Compound & Symmetry & Method & Static dielectric constant \\
\hline
AgCd2GaTe4 & I-42m & r2SCAN and r2SCAN+rVV10 & 11 \\
LiCdPO4 & Pna21 & r2SCAN & 9 \\
NaGe2VO6 & C2/c & r2SCAN+U and HSE06 & 9 \\
CrSiS3 & R-3 & r2SCAN+rVV10 and HSE06 & 9 \\
humboldtine (FeC2O4·2H2O) & - & r2SCAN+U+rVV10 and HSE06 & 5 \\
CaAl2O4 & P63 & r2SCAN & 9 \\
orthorhombic AgF2 & - & r2SCAN and HSE06 & 8 \\
Hf2Ni2InBi & I-42d & r2SCAN & 26 \\
C12H14CuN4O5 & C2 & r2SCAN+rVV10 and HSE06 & 4 \\
Rh2S3 & Pbcn & r2SCAN & 22 \\
BaCo2(PO4)2 & P21/c & r2SCAN+U and HSE06 & 8 \\
La3MnO6 & Cmc21 & r2SCAN+U and HSE06 & 23 \\
LiSrNiF6 & P-31c & r2SCAN+U and PBEsol+U & 8 \\
Ba3BP3O12 & Ibca & r2SCAN & 9 \\
Ba6Mg7F26 & Immm & r2SCAN & 11 \\
C2H2O4Pb & P212121 & r2SCAN and r2SCAN+rVV10 & 15 \\